{"compound": "moissanite-6H (carborundum)", "system": "Si-site Sb (Sb_Si) (site 3 of 3), on 1 of 24 sublattice sites", "method": "PBE", "cell parameter a [Å]": 3.121, "lattice constant c [Å]": 15.30, "⟨d_NN⟩ (dopant site, 4-fold coordination) [Å]": 2.070, "lattice volume change on a per-atom basis [%]": 1.821}
{"compound": "monoclinic NaFeO2 (sodium ferrite)", "space_group": "C2/m, No. 12", "system": "Fe-site Co (Co_Fe), on 1 of 8 sublattice sites", "method": "PBEsol", "cell parameter a [Å]": 5.269, "lattice parameter b [Å]": 2.950, "lattice constant c [Å]": 5.575, "⟨d_NN⟩ (dopant site, 6-fold coordination) [Å]": 1.949, "lattice volume change on a per-atom basis [%]": -0.857}
{"compound": "cubic MgCaGe", "space_group": "F-43m, No. 216", "method": "PBE", "cell parameter a [Å]": 6.793, "theoretical density [g/cc]": 2.903, "average nearest-neighbor distance ⟨d_NN⟩ [Å]": 2.941, "average distance from Mg to its 4 nearest neighbors [Å]": 2.941}
{"compound": "monoclinic Ta2O5 (tantalum(V) oxide)", "space_group": "C2/m, No. 12", "method": "PBE", "cell parameter a [Å]": 8.672, "lattice parameter b [Å]": 6.742, "lattice constant c [Å]": 5.929, "theoretical density [g/cc]": 5.663, "average nearest-neighbor distance ⟨d_NN⟩ [Å]": 1.888, "conventional unit-cell parameter β [deg]": 131.6, "experiment": "Ta2O5 (phase not stated): density = 8.2 g/cm³ (printed as specific gravity)"}
{"compound": "monoclinic ordered Hf0.5Ti0.5O2", "space_group": "P2/c, No. 13", "method": "PBE", "cell parameter a [Å]": 5.502, "lattice parameter b [Å]": 5.512, "lattice constant c [Å]": 5.799, "theoretical density [g/cc]": 6.215, "average nearest-neighbor distance ⟨d_NN⟩ [Å]": 1.962, "conventional unit-cell parameter β [deg]": 118.1, "experiment": "Hf0.5Ti0.5O2 (Pbcn): density = 7.21 g/cm³"}
{"compound": "LaPt4In", "space_group": "F-43m", "method": "PBEsol", "cell parameter a [Å]": 7.635}
{"compound": "Y2TaNbO8", "space_group": "P1", "system": "N substituting for O (site 3 of 8), 1 in 16", "method": "PBEsol", "cell parameter a [Å]": 5.131, "lattice parameter b [Å]": 5.200, "lattice constant c [Å]": 5.391, "⟨d_NN⟩ (dopant site, 5-fold coordination) [Å]": 2.259, "lattice volume change on a per-atom basis [%]": 1.098}
{"compound": "monoclinic ordered In0.5Ga0.5Se", "space_group": "Pm, No. 6", "method": "PBE+D3(BJ)", "cell parameter a [Å]": 8.455, "lattice parameter b [Å]": 3.891, "lattice constant c [Å]": 13.52, "theoretical density [g/cc]": 5.305, "average nearest-neighbor distance ⟨d_NN⟩ [Å]": 2.531, "conventional unit-cell parameter β [deg]": 105.5}
{"compound": "wurtzite zinc(II) sulfide", "system": "Zn-site Fe (Fe_Zn), doped with 5.56% iron", "method": "PBE", "cell parameter a [Å]": 3.844, "lattice constant c [Å]": 6.304, "⟨d_NN⟩ (dopant site, 4-fold coordination) [Å]": 2.332, "lattice volume change on a per-atom basis [%]": -0.174}
{"compound": "MoFe", "space_group": "Cmme", "method": "PBEsol", "cell parameter a [Å]": 3.103, "lattice parameter b [Å]": 4.169, "lattice constant c [Å]": 8.206, "theoretical density [g/cc]": 9.498, "average nearest-neighbor distance ⟨d_NN⟩ [Å]": 2.486, "shortest interatomic distance [Å]": 2.407, "experiment": "MoFe (P42/mnm): density = 9 g/cm³"}
{"compound": "rhombohedral HfTiCN", "space_group": "R3m, No. 160", "system": "N-site O (O_N), doped with 14.3% oxygen", "method": "r2SCAN", "cell parameter a [Å]": 3.146, "lattice constant c [Å]": 15.38, "⟨d_NN⟩ (dopant site, 6-fold coordination) [Å]": 2.294, "lattice volume change on a per-atom basis [%]": 0.229}
{"compound": "hexagonal Mo3RbTe3", "space_group": "P63/m, No. 176", "method": "PBEsol", "cell parameter a [Å]": 9.825, "lattice constant c [Å]": 4.571, "experiment": "a = 9.76, c = 4.6 Å"}
{"compound": "trigonal WSSe", "space_group": "P-3m1, No. 164", "method": "PBE+D3(BJ)", "cell parameter a [Å]": 3.215, "lattice constant c [Å]": 12.47, "theoretical density [g/cc]": 8.769, "average nearest-neighbor distance ⟨d_NN⟩ [Å]": 2.452, "average interlayer spacing [Å]": 6.237}
{"compound": "tetragonal Nb3TaCN3", "space_group": "P4mm, No. 99", "method": "LDA", "cell parameter a [Å]": 3.075, "lattice constant c [Å]": 8.869, "theoretical density [g/cc]": 10.17, "average nearest-neighbor distance ⟨d_NN⟩ [Å]": 2.175, "average distance from Nb to its 6 nearest neighbors [Å]": 2.195}
{"compound": "tetragonal CuSn3O4", "space_group": "P4mm, No. 99", "system": "Cu-site In (In_Cu), on 1 of 4 sublattice sites", "method": "rVV10", "cell parameter a [Å]": 3.887, "lattice constant c [Å]": 9.512, "⟨d_NN⟩ (dopant site, 4-fold coordination) [Å]": 2.272, "lattice volume change on a per-atom basis [%]": 4.321}
{"compound": "NbWSe4", "system": "sheet", "method": "r2SCAN", "cell parameter a [Å]": 3.406, "lattice parameter b [Å]": 5.894, "vertical distance between the top and bottom atoms [Å]": 3.384}